With harmonic transition-state theory on RPBE//rev-vdW-DF2, we obtain for the surface reaction C2H5(ads) + O(ads) → C2H4(ads) + OH(ads) on Mo(110) a log10 of the forward rate coefficient in s⁻¹ per surface site at 200 °C, for unit coverages of the reactants of 0.3, a log10 of the forward rate coefficient in s⁻¹ per surface site at 300 °C, for unit coverages of the reactants of 2.6, a log10 of the forward rate coefficient in s⁻¹ per surface site at 400 °C, for unit coverages of the reactants of 4.2 and a base-10 logarithm of the per-site reverse rate constant in s⁻¹ at 300 °C and unit coverages of 8.4. With harmonic transition-state theory on r2SCAN+rVV10//rev-vdW-DF2, we obtain for the reaction RhCl2* → RhCl* + Cl* on Rh(211) (remark: the same calculation in rev-vdW-DF2 missed its lab check on barriers; the slab's lower magnetic state isn't used) a log10 kf(200 °C) in s⁻¹ of 11.1, a log10 kf(300 °C) in s⁻¹ of 11.4, a log10 kf(400 °C) in s⁻¹ of 11.5 and a base-10 logarithm of the per-site reverse rate constant in s⁻¹ at 300 °C and unit coverages of 8.3. Calculations on the reaction Ru(CH2C(CH)CH2)* → Ru* + CH2C(CH)CH2* on Ru(10-11) with harmonic transition-state theory on r2SCAN+rVV10//rev-vdW-DF2 (remark: the same calculation in rev-vdW-DF2 missed its lab check on barriers; the saddle is mainly another motion than the bond's breaking) yield a log10 kf(200 °C) in s⁻¹ of 3.9, a log10 kf(300 °C) in s⁻¹ of 5.5, a log10 kf(400 °C) in s⁻¹ of 6.7 and a base-10 logarithm of the per-site reverse rate constant in s⁻¹ at 300 °C and unit coverages of 5.9.